Relaxed structures from a DFT study of P on Si's site next to interstitial H in Si2N2O (Cmc21)

They can include metastable forms and reference structures, such as a clean host or a free molecule. Learned potentials proposed many of the starting structures, and made any amorphous part.

A periodic cell (HN64O32PSi63), relaxed in HSE06:
161
Lattice="-4.4433 -8.2584 -9.7141 4.4433 8.2584 -9.7141 13.33 2.7528 0" pbc="T T T"
N 1.95 -0.661 -17.772
N 6.392 2.047 -17.751
N 11.356 2.072 -17.754
O 8.864 1.114 -17.228
O 13.313 3.894 -17.241
Si 1.56 0.838 -17.007
Si 7.291 0.782 -16.984
Si 10.441 0.821 -16.995
Si 11.739 3.58 -16.999
N 2.364 -2.052 -15.361
N 6.898 0.606 -15.32
N 1.926 0.701 -15.331
N 10.813 0.679 -15.322
N 2.497 3.442 -15.326
N 6.407 3.398 -15.33
N 11.347 3.439 -15.332
O 8.885 -1.171 -14.792
O -0.048 -1.106 -14.792
O 4.432 1.602 -14.804
O 8.876 4.374 -14.806
Si 7.295 -0.923 -14.561
Si 1.521 -0.796 -14.573
Si 10.451 -0.833 -14.565
Si 2.862 1.93 -14.571
Si 6.013 1.887 -14.572
Si 11.711 1.937 -14.566
Si 7.3 4.665 -14.574
Si 10.447 4.689 -14.569
N 2.525 -3.441 -12.92
N 6.427 -3.404 -12.92
N 1.94 -0.68 -12.905
N 6.94 -0.681 -12.894
N 10.848 -0.676 -12.896
N 2.48 2.073 -12.9
N 6.392 2.064 -12.902
N 11.353 2.084 -12.893
N 6.923 4.824 -12.904
N 10.833 4.831 -12.899
N 15.284 7.58 -12.898
O 0.02 -4.357 -12.387
O 4.443 -1.607 -12.377
O 8.886 1.139 -12.376
O 4.438 3.886 -12.383
O 13.321 3.893 -12.372
O 8.881 6.651 -12.385
Si 2.869 -1.922 -12.152
Si 6.02 -1.911 -12.15
Si 7.307 6.333 -12.15
Si -1.556 -4.672 -12.144
Si 1.593 -4.685 -12.149
Si 1.565 0.827 -12.14
Si 7.315 0.823 -12.147
Si 10.457 0.827 -12.135
Si 2.865 3.577 -12.141
Si 6.012 3.572 -12.148
Si 11.745 3.584 -12.137
Si 10.456 6.336 -12.139
N -1.939 -4.819 -10.473
N 1.965 -4.839 -10.476
N 6.934 -4.826 -10.469
N 2.481 -2.082 -10.482
N 6.402 -2.078 -10.481
N 1.955 0.676 -10.472
N 6.938 0.676 -10.474
N 10.837 0.684 -10.464
N 2.487 3.43 -10.47
N 6.39 3.431 -10.476
N 11.37 3.435 -10.465
N 6.924 6.189 -10.48
N 10.829 6.181 -10.47
N 11.382 8.92 -10.458
N 15.28 8.932 -10.463
O 0.002 -6.648 -9.952
O 4.444 -3.89 -9.962
O -0.003 -1.139 -9.956
O 4.446 1.607 -9.956
O 8.874 4.364 -9.964
O 8.894 -1.147 -9.944
O 4.438 7.125 -9.948
O 13.322 7.105 -9.929
Si -1.57 -6.329 -9.716
Si 1.578 -6.345 -9.711
Si 2.87 -3.586 -9.718
Si 6.015 -3.577 -9.717
Si 1.571 -0.831 -9.718
Si 7.318 -0.83 -9.718
Si 10.467 -0.826 -9.711
Si 2.873 1.924 -9.716
Si 6.02 1.923 -9.72
Si 11.756 1.931 -9.707
Si 7.303 4.683 -9.722
Si 10.444 4.678 -9.712
Si 6.013 7.44 -9.723
Si 11.744 7.409 -9.684
Si 14.897 7.425 -9.707
Si 16.194 10.182 -9.707
N 6.928 4.837 -8.052
N -1.962 -6.176 -8.047
N 2.493 -3.446 -8.045
N 6.386 -3.428 -8.046
N 1.95 -0.685 -8.046
N 6.933 -0.68 -8.047
N 10.85 -0.672 -8.04
N 2.502 2.072 -8.044
N 6.403 2.073 -8.049
N 11.393 2.081 -8.03
N 10.81 4.812 -8.042
N 11.359 7.529 -8.009
N 15.285 7.577 -8.039
O 0.008 -4.374 -7.52
O 4.436 -1.61 -7.519
O 8.893 1.144 -7.524
O 4.449 3.893 -7.515
O 13.341 3.91 -7.531
O 8.872 6.664 -7.472
Si -1.568 -4.675 -7.284
Si 1.58 -4.701 -7.285
Si 2.863 -1.936 -7.288
Si 6.012 -1.922 -7.287
Si 1.582 0.828 -7.291
Si 7.319 0.826 -7.291
Si 10.468 0.834 -7.284
Si 2.874 3.581 -7.283
Si 6.024 3.581 -7.296
Si 11.767 3.606 -7.295
Si 7.292 6.349 -7.288
Si 10.433 6.281 -7.208
N 2.472 -2.087 -5.62
N 6.391 -2.067 -5.614
N 1.971 0.68 -5.621
N 6.945 0.679 -5.618
N 10.833 0.688 -5.606
N 2.498 3.437 -5.612
N 6.425 3.426 -5.624
N 11.385 3.458 -5.62
N 10.85 6.031 -5.545
O 8.843 4.731 -5.342
O 0 -1.111 -5.127
O 8.888 -1.146 -5.093
O 4.459 1.623 -5.097
Si 1.577 -0.823 -4.867
Si 7.315 -0.828 -4.856
Si 10.46 -0.825 -4.854
Si 2.884 1.93 -4.861
Si 6.034 1.924 -4.857
Si 11.761 1.924 -4.853
Si 7.258 4.736 -4.897
P 10.297 4.418 -4.752
H 9.725 3.253 -4.187
N 1.946 -0.676 -3.194
N 6.939 -0.681 -3.183
N 2.51 2.077 -3.188
N 6.412 2.066 -3.185
N 11.436 2.058 -3.165
O 8.9 1.145 -2.656
O 13.34 3.924 -2.662
Si 1.583 0.837 -2.436
Si 7.326 0.818 -2.416
Si 10.475 0.827 -2.421
Si 11.777 3.583 -2.419
N 1.955 0.687 -0.766

A periodic cell (HN64O32PSi63, charge -2), relaxed in HSE06:
161
Lattice="-4.4433 -8.2584 -9.7141 4.4433 8.2584 -9.7141 13.33 2.7528 0" pbc="T T T"
N 1.941 -0.68 -17.75
N 11.38 2.078 -17.774
N 6.399 2.08 -17.75
O 8.89 1.149 -17.221
O 13.332 3.902 -17.242
Si 1.574 0.819 -16.998
Si 7.313 0.824 -16.987
Si 10.469 0.834 -17
Si 11.76 3.579 -17.009
N 11.375 3.424 -15.356
N 2.493 -2.09 -15.327
N 1.965 0.669 -15.333
N 6.941 0.699 -15.313
N 10.855 0.68 -15.339
N 2.48 3.429 -15.329
N 6.388 3.446 -15.324
O 0.012 -1.171 -14.834
O 8.888 -1.123 -14.809
O 4.447 1.622 -14.824
O 8.883 4.36 -14.846
Si 1.582 -0.843 -14.573
Si 7.312 -0.815 -14.565
Si 10.462 -0.813 -14.57
Si 2.872 1.922 -14.577
Si 6.017 1.94 -14.563
Si 11.771 1.931 -14.566
Si 7.321 4.682 -14.564
Si 10.462 4.669 -14.587
N 10.86 4.816 -12.954
N 2.504 -3.454 -12.896
N 6.441 -3.434 -12.907
N 2.054 -0.715 -12.928
N 6.949 -0.666 -12.89
N 10.837 -0.664 -12.9
N 2.519 2.064 -12.9
N 6.381 2.086 -12.892
N 11.362 2.094 -12.93
N 6.945 4.827 -12.896
N 15.257 7.568 -12.9
O 13.421 3.641 -12.803
O -0.003 -4.365 -12.365
O 4.487 -1.655 -12.386
O 8.88 1.145 -12.365
O 4.428 3.919 -12.406
O 8.944 6.627 -12.291
Si 6.059 -1.935 -12.15
Si 1.586 0.781 -12.214
Si 10.471 0.875 -12.15
Si 11.889 3.648 -12.171
Si -1.586 -4.664 -12.142
Si 1.573 -4.685 -12.141
Si 2.917 -1.955 -12.148
Si 7.309 0.848 -12.132
Si 2.862 3.577 -12.147
Si 6.002 3.6 -12.123
Si 7.37 6.31 -12.095
Si 10.527 6.27 -12.103
N -1.98 -4.822 -10.475
N 1.952 -4.815 -10.467
N 6.953 -4.817 -10.481
N 2.54 -2.07 -10.472
N 6.407 -2.074 -10.474
N 1.883 0.658 -10.509
N 6.895 0.689 -10.471
N 10.845 0.684 -10.479
N 11.585 3.34 -10.527
N 2.463 3.429 -10.477
N 6.305 3.449 -10.453
N 6.938 6.162 -10.453
N 11.089 6.155 -10.499
N 11.304 8.947 -10.476
N 15.367 8.943 -10.494
P 12.389 4.913 -10.341
O 8.873 -1.116 -9.956
O 4.469 7.143 -9.95
O -0.017 -6.598 -9.932
O 4.455 -3.913 -9.945
O 4.386 1.576 -9.932
O 8.895 4.251 -9.873
O 13.359 7.402 -9.914
O 0.03 -1.319 -9.842
Si -1.594 -6.321 -9.71
Si 1.558 -6.315 -9.706
Si 2.882 -3.58 -9.712
Si 6.03 -3.581 -9.723
Si 1.569 -0.858 -9.715
Si 7.3 -0.808 -9.72
Si 10.45 -0.806 -9.723
Si 2.806 1.908 -9.726
Si 5.966 1.941 -9.717
Si 11.791 1.902 -9.7
Si 7.408 4.62 -9.7
Si 6.049 7.409 -9.712
Si 11.754 7.474 -9.688
Si 14.942 7.471 -9.71
Si 16.232 10.197 -9.723
H 10.018 4.506 -8.688
N 6.405 -3.431 -8.057
N 6.925 -0.674 -8.051
N -1.964 -6.181 -8.04
N 2.487 -3.427 -8.044
N 1.971 -0.664 -8.046
N 10.826 -0.683 -8.046
N 11.386 2.05 -8.025
N 2.435 2.073 -8.05
N 6.372 2.07 -8.045
N 6.9 4.836 -8.029
N 11.369 7.578 -8.016
N 15.311 7.592 -8.041
N 10.645 4.76 -7.867
O -0.007 -4.365 -7.515
O 4.445 -1.621 -7.544
O 8.878 1.129 -7.501
O 4.428 3.855 -7.505
O 8.859 6.733 -7.487
O 13.29 3.866 -7.446
Si -1.586 -4.676 -7.287
Si 1.57 -4.673 -7.28
Si 2.871 -1.918 -7.287
Si 6.019 -1.927 -7.299
Si 1.535 0.824 -7.273
Si 7.3 0.835 -7.292
Si 10.458 0.829 -7.283
Si 2.854 3.568 -7.285
Si 6.015 3.586 -7.288
Si 11.693 3.575 -7.28
Si 7.306 6.323 -7.288
Si 10.416 6.32 -7.278
N 2.503 -2.071 -5.616
N 6.392 -2.077 -5.638
N 1.951 0.672 -5.604
N 6.917 0.676 -5.624
N 10.846 0.67 -5.609
N 2.472 3.427 -5.613
N 6.396 3.424 -5.611
N 11.397 3.412 -5.58
N 10.832 6.207 -5.592
O 8.875 -1.135 -5.116
O 4.434 1.615 -5.09
O 8.897 4.352 -5.059
O 0.02 -1.173 -5.043
Si 7.296 -0.832 -4.863
Si 10.445 -0.831 -4.859
Si 2.86 1.926 -4.853
Si 6.012 1.922 -4.857
Si 7.321 4.668 -4.86
Si 10.478 4.677 -4.869
Si 1.595 -0.836 -4.834
Si 11.77 1.913 -4.847
N 2.021 -0.688 -3.176
N 6.922 -0.68 -3.207
N 2.49 2.08 -3.181
N 6.389 2.067 -3.186
N 11.372 2.061 -3.182
O 13.357 3.847 -2.671
O 8.876 1.143 -2.612
Si 1.606 0.807 -2.423
Si 7.29 0.805 -2.424
Si 10.456 0.822 -2.422
Si 11.776 3.566 -2.44
N 1.971 0.673 -0.752

A periodic cell (HN64O32PSi63), relaxed in DD-r2SCAN (31.1% exact exchange):
161
Lattice="-4.4162 -8.2106 -9.6588 4.4162 8.2106 -9.6588 13.2486 2.7369 0" pbc="T T T"
N 1.937 -0.656 -17.671
N 11.295 2.061 -17.652
N 6.352 2.035 -17.649
O 8.813 1.11 -17.134
O 13.235 3.876 -17.146
Si 1.553 0.837 -16.911
Si 7.251 0.78 -16.888
Si 10.38 0.819 -16.899
Si 11.671 3.563 -16.903
N 2.356 -2.035 -15.272
N 6.865 0.606 -15.231
N 1.912 0.701 -15.243
N 10.745 0.68 -15.234
N 2.491 3.426 -15.238
N 6.366 3.382 -15.242
N 11.286 3.424 -15.244
O 8.836 -1.164 -14.711
O -0.045 -1.098 -14.712
O 4.408 1.592 -14.724
O 8.825 4.349 -14.726
Si 7.256 -0.916 -14.479
Si 1.513 -0.79 -14.49
Si 10.392 -0.826 -14.482
Si 2.849 1.92 -14.489
Si 5.979 1.877 -14.489
Si 11.643 1.928 -14.483
Si 7.259 4.64 -14.491
Si 10.386 4.664 -14.486
N 2.52 -3.42 -12.847
N 6.381 -3.388 -12.846
N 1.925 -0.676 -12.83
N 6.907 -0.679 -12.819
N 10.782 -0.671 -12.821
N 2.473 2.061 -12.825
N 6.352 2.052 -12.827
N 11.292 2.072 -12.819
N 6.89 4.796 -12.829
N 10.764 4.804 -12.824
N 15.189 7.536 -12.823
O 0.026 -4.327 -12.321
O 4.42 -1.592 -12.312
O 8.836 1.135 -12.31
O 4.415 3.867 -12.317
O 13.243 3.875 -12.305
O 8.83 6.617 -12.318
Si 1.588 -4.655 -12.081
Si -1.541 -4.642 -12.076
Si 2.856 -1.907 -12.083
Si 5.985 -1.898 -12.083
Si 1.558 0.826 -12.071
Si 7.275 0.82 -12.079
Si 10.396 0.825 -12.067
Si 2.853 3.559 -12.073
Si 5.978 3.554 -12.079
Si 11.677 3.567 -12.068
Si 7.266 6.299 -12.082
Si 10.394 6.303 -12.071
N -1.917 -4.786 -10.412
N 1.952 -4.807 -10.416
N 6.9 -4.794 -10.409
N 2.475 -2.066 -10.421
N 6.362 -2.062 -10.421
N 1.941 0.677 -10.411
N 6.905 0.676 -10.413
N 10.769 0.685 -10.403
N 2.481 3.414 -10.409
N 6.349 3.415 -10.415
N 11.309 3.42 -10.404
N 10.761 6.149 -10.409
N 6.89 6.158 -10.42
N 11.321 8.873 -10.397
N 15.186 8.885 -10.403
O 0.006 -6.61 -9.899
O 4.42 -3.867 -9.91
O 0 -1.132 -9.903
O 8.843 -1.141 -9.891
O 4.422 1.597 -9.902
O 8.822 4.339 -9.912
O 4.414 7.084 -9.895
O 13.245 7.063 -9.875
Si -1.556 -6.291 -9.661
Si 1.572 -6.307 -9.656
Si 2.856 -3.563 -9.663
Si 5.981 -3.555 -9.663
Si 1.564 -0.825 -9.663
Si 7.278 -0.825 -9.664
Si 10.407 -0.819 -9.656
Si 2.86 1.914 -9.661
Si 5.986 1.912 -9.665
Si 11.688 1.922 -9.652
Si 7.262 4.658 -9.667
Si 10.382 4.653 -9.657
Si 5.979 7.399 -9.669
Si 14.809 7.383 -9.652
Si 16.099 10.124 -9.652
Si 11.677 7.367 -9.63
N -1.941 -6.139 -8
N 2.486 -3.426 -7.999
N 6.345 -3.408 -7.999
N 1.935 -0.681 -7.999
N 6.899 -0.676 -8.001
N 10.783 -0.668 -7.993
N 2.495 2.061 -7.997
N 6.363 2.061 -8.002
N 11.332 2.069 -7.982
N 6.894 4.809 -8.005
N 10.741 4.784 -7.994
N 11.298 7.485 -7.963
N 15.191 7.534 -7.992
O 0.012 -4.344 -7.481
O 4.412 -1.596 -7.48
O 8.843 1.141 -7.486
O 4.427 3.874 -7.476
O 13.261 3.893 -7.487
O 8.821 6.63 -7.428
Si 7.279 0.823 -7.25
Si 5.991 3.562 -7.255
Si 11.697 3.588 -7.252
Si 1.574 -4.672 -7.244
Si -1.554 -4.645 -7.243
Si 2.849 -1.921 -7.248
Si 5.977 -1.908 -7.246
Si 1.575 0.826 -7.249
Si 10.408 0.832 -7.242
Si 2.862 3.563 -7.242
Si 10.372 6.247 -7.167
Si 7.251 6.316 -7.247
N 2.465 -2.071 -5.587
N 6.35 -2.05 -5.582
N 1.959 0.681 -5.588
N 6.912 0.679 -5.585
N 10.765 0.688 -5.572
N 2.493 3.421 -5.579
N 6.386 3.41 -5.592
N 11.318 3.441 -5.586
N 10.784 6.001 -5.513
O 8.792 4.702 -5.317
O 0.004 -1.102 -5.104
O 8.838 -1.14 -5.068
O 4.437 1.614 -5.072
Si 7.219 4.712 -4.871
Si 1.57 -0.816 -4.84
Si 7.275 -0.822 -4.829
Si 10.399 -0.819 -4.826
Si 2.872 1.921 -4.834
Si 6.002 1.914 -4.83
Si 11.694 1.914 -4.825
P 10.233 4.393 -4.726
H 9.657 3.233 -4.168
N 1.931 -0.672 -3.175
N 6.906 -0.677 -3.164
N 2.504 2.066 -3.169
N 6.373 2.054 -3.166
N 11.376 2.046 -3.145
O 13.262 3.908 -2.652
O 8.851 1.142 -2.644
Si 1.576 0.836 -2.423
Si 7.287 0.816 -2.402
Si 10.415 0.825 -2.408
Si 11.709 3.564 -2.406
N 1.942 0.687 -0.761

A periodic cell (HN64O32PSi63, charge -2), relaxed in DD-r2SCAN (31.1% exact exchange):
161
Lattice="-4.4162 -8.2106 -9.6588 4.4162 8.2106 -9.6588 13.2486 2.7369 0" pbc="T T T"
N 11.311 2.064 -17.67
N 1.92 -0.68 -17.647
N 6.348 2.067 -17.646
O 8.83 1.146 -17.124
O 13.246 3.88 -17.146
Si 1.558 0.813 -16.901
Si 7.264 0.822 -16.889
Si 10.399 0.83 -16.903
Si 11.684 3.558 -16.911
N 11.305 3.405 -15.266
N 2.478 -2.078 -15.24
N 1.943 0.666 -15.244
N 6.897 0.697 -15.223
N 10.778 0.677 -15.25
N 2.463 3.41 -15.24
N 6.339 3.428 -15.234
O 8.824 4.331 -14.76
O 0.007 -1.167 -14.749
O 8.827 -1.119 -14.728
O 4.413 1.611 -14.742
Si 1.567 -0.842 -14.491
Si 7.262 -0.811 -14.482
Si 10.392 -0.809 -14.487
Si 2.848 1.91 -14.493
Si 5.972 1.928 -14.479
Si 11.695 1.918 -14.483
Si 10.392 4.64 -14.501
Si 7.272 4.653 -14.479
N 2.032 -0.715 -12.853
N 11.289 2.077 -12.855
N 10.786 4.785 -12.876
N 2.487 -3.437 -12.821
N 6.393 -3.416 -12.831
N 6.905 -0.665 -12.815
N 10.758 -0.663 -12.825
N 2.499 2.049 -12.825
N 6.329 2.073 -12.816
N 6.9 4.797 -12.82
N 15.151 7.523 -12.825
O 13.331 3.617 -12.733
O -0.009 -4.337 -12.297
O 4.454 -1.646 -12.319
O 8.817 1.139 -12.298
O 4.391 3.897 -12.338
O 8.887 6.587 -12.22
Si 1.557 -4.657 -12.072
Si -1.582 -4.636 -12.072
Si 2.895 -1.944 -12.078
Si 6.016 -1.924 -12.08
Si 1.569 0.775 -12.145
Si 7.257 0.844 -12.062
Si 10.397 0.87 -12.08
Si 2.835 3.556 -12.077
Si 5.956 3.58 -12.053
Si 11.811 3.621 -12.106
Si 10.459 6.231 -12.028
Si 7.322 6.272 -12.025
N 11.531 3.327 -10.466
N -1.971 -4.791 -10.413
N 1.93 -4.785 -10.405
N 6.912 -4.787 -10.418
N 2.525 -2.058 -10.41
N 6.357 -2.061 -10.411
N 1.861 0.652 -10.449
N 6.849 0.687 -10.409
N 10.767 0.684 -10.417
N 2.443 3.409 -10.415
N 6.251 3.431 -10.391
N 6.897 6.128 -10.391
N 11.019 6.12 -10.433
N 11.228 8.898 -10.414
N 15.268 8.893 -10.433
P 12.323 4.892 -10.279
O -0.025 -6.559 -9.878
O 4.423 -3.894 -9.89
O 8.813 -1.109 -9.903
O 4.351 1.564 -9.878
O 4.438 7.099 -9.896
O 13.271 7.374 -9.863
O 0.025 -1.318 -9.786
O 8.833 4.216 -9.848
Si -1.591 -6.283 -9.654
Si 2.861 -3.561 -9.656
Si 5.988 -3.561 -9.667
Si 1.555 -0.856 -9.659
Si 7.249 -0.804 -9.663
Si 10.379 -0.8 -9.667
Si 2.78 1.895 -9.671
Si 5.92 1.928 -9.661
Si 7.359 4.59 -9.65
Si 6.008 7.365 -9.655
Si 14.844 7.429 -9.655
Si 16.131 10.138 -9.667
Si 1.54 -6.278 -9.649
Si 11.716 1.891 -9.644
Si 11.678 7.434 -9.631
H 9.971 4.48 -8.644
N -1.954 -6.147 -7.991
N 2.471 -3.41 -7.996
N 6.356 -3.414 -8.008
N 1.95 -0.663 -7.998
N 6.882 -0.673 -8.002
N 10.748 -0.681 -7.998
N 11.314 2.037 -7.979
N 2.419 2.059 -8.002
N 6.321 2.053 -7.996
N 6.866 4.802 -7.984
N 11.301 7.534 -7.967
N 15.206 7.546 -7.993
N 10.576 4.731 -7.82
O -0.013 -4.337 -7.475
O 4.413 -1.611 -7.503
O 8.817 1.125 -7.46
O 4.397 3.837 -7.465
O 13.206 3.84 -7.401
O 8.801 6.695 -7.45
Si 5.977 -1.917 -7.255
Si -1.582 -4.648 -7.244
Si 1.553 -4.644 -7.237
Si 2.85 -1.907 -7.245
Si 1.521 0.818 -7.23
Si 7.25 0.829 -7.249
Si 10.386 0.825 -7.241
Si 2.833 3.548 -7.244
Si 5.974 3.565 -7.248
Si 11.619 3.553 -7.237
Si 7.259 6.285 -7.248
Si 10.348 6.285 -7.238
N 2.489 -2.058 -5.582
N 6.342 -2.064 -5.602
N 1.931 0.668 -5.569
N 6.873 0.673 -5.588
N 10.77 0.667 -5.576
N 2.457 3.408 -5.579
N 6.348 3.406 -5.578
N 10.756 6.172 -5.559
N 11.326 3.393 -5.545
O 8.814 -1.131 -5.091
O 4.402 1.605 -5.064
O 0.015 -1.168 -5.016
O 8.839 4.323 -5.031
Si 1.58 -0.833 -4.805
Si 7.246 -0.829 -4.833
Si 10.374 -0.827 -4.831
Si 2.839 1.914 -4.825
Si 5.969 1.91 -4.829
Si 11.694 1.9 -4.819
Si 7.273 4.639 -4.832
Si 10.408 4.649 -4.839
N 2.001 -0.687 -3.155
N 6.881 -0.681 -3.184
N 11.301 2.047 -3.162
N 2.475 2.066 -3.161
N 6.339 2.053 -3.166
O 13.271 3.824 -2.659
O 8.815 1.14 -2.595
Si 1.592 0.802 -2.409
Si 7.24 0.801 -2.408
Si 10.386 0.818 -2.407
Si 11.701 3.545 -2.425
N 1.949 0.671 -0.745
